Computed values

With HSE06 ΔSCF on r²SCAN geometries, we obtain for a C_N-B_N pair in h-BN (at the measured lattice, charge -1, atom: B with 3 B at 1.57 to 1.60 Å, part of the defect) (remark: such values missed their lab check, which had only other elements) a B 1s core-level shift relative to the perfect crystal of -5.53 eV.
Calculations on a V_O-B_Mg pair in MgO (charge +3, atom: B with 3 O at 1.40 to 1.41 Å and 3 Mg at 2.45 to 2.46 Å, part of the defect) with r²SCAN ΔSCF (remark: such values missed their lab check, which had only other elements) yield a B 1s binding energy minus that of boron substituting for magnesium in charge state +1 of 0.63 eV, an initial-state component of the B 1s XPS chemical shift, referenced to boron substituting for magnesium in the +1 charge state of 0.62 eV and a final-state contribution to the B 1s core-level shift relative to B on the Mg site in charge state +1 of 0.01 eV.
Calculations on a C_N-B_Si pair in sinoite (Si2N2O) (charge 0, atom: B with 1 O at 1.51 Å, 2 N at 1.56 to 1.57 Å and 1 C at 1.62 Å, part of the defect) with HSE06 ΔSCF on r²SCAN geometries (remark: such values missed their lab check, which had only other elements) yield a B 1s binding energy minus that of boron substituting for silicon in charge state -1 of 0.26 eV.
With r²SCAN ΔSCF on r²SCAN+rVV10 geometries, we obtain for a B atom (bonded to 3 Cl, and to O of the surface) of intact adsorbed BCl3 on bare monoclinic ZrO2(-111) (coverage 0.75 per nm²) (remark: not checked against measurements) a B 1s chemical shift referenced to the boron atom bonded to 3 Cl in the free BCl3 molecule of -2.34 eV, a B 1s binding-energy shift excluding final-state relaxation, relative to B coordinated to 3 Cl in gaseous BCl3 of -0.96 eV and a final-state component ΔE_final of the B 1s shift from B bonded to 3 Cl in BCl3 gas of -1.38 eV.